DFT-HSE06 predicts that Hg3STe2 (C2) (C2 order with 48% unlike pairs) has a V/N of 33.1 Å^3/atom.
r²SCAN+D4 gives hexagonal Al2GaSb3 (#186) a V/N of 29.0 Å^3/atom.
rVV10 predicts that monoclinic Zn2MgCl6 (#12) has a V/N of 21.9 Å^3/atom.
r²SCAN+D3(BJ) gives monoclinic Pt4SnS10 (#12) a V/N of 19.8 Å^3/atom.
DFT-PBEsol predicts that orthorhombic CuAgPdS4 (#74) (pressure: 1.5 GPa) has a V/N of 17.7 Å^3/atom.
PET-OMAD-S (machine-learned potential) predicts that monoclinic ZnCa2NSb (#11) (-0.5% isotropic strain within the (100) plane) has a V/N of 21.1 Å^3/atom.
MACE-MPA-0 (machine-learned potential) predicts that orthorhombic CuInCaS3 (#63) has a V/N of 20.1 Å^3/atom.
rVV10 gives rhombohedral CSe2 (#167) (pressure: 1 GPa) a V/N of 26.1 Å^3/atom.
DFT-r2SCAN predicts that tetragonal Mn2GdSi2 (#139) (-0.8% isotropic strain within the (001) plane) has a V/N of 15.9 Å^3/atom.
DFT-PBEsol gives tetragonal Mn5SeTe4 (#119) (remark: not the ground state) a V/N of 28.9 Å^3/atom.
PET-OMAD-S (machine-learned potential) gives trigonal In6N5As (#157) ([11-20] axis strained uniaxially by -0.8%) a V/N of 17.1 Å^3/atom.
DFT-r2SCAN predicts that monoclinic CdMgCa4P2As2 (#8) has a V/N of 24.7 Å^3/atom.
PET-MAD-S 1.6 (machine-learned potential) predicts that Pb3ZnS4 (P4/mmm) has a V/N of 24.8 Å^3/atom.
DFT-r2SCAN gives NiRh2Cu5 (Pmmm) a V/N of 12.1 Å^3/atom.
HSE12+SOC predicts that tetragonal Ga2NiRh2MnTi2 (#115) has a V/N of 13.1 Å^3/atom.
PET-OMat-S (machine-learned potential) predicts that BaLaNiSbO6 (Cm) (at 8 GPa) has a V/N of 12.8 Å^3/atom.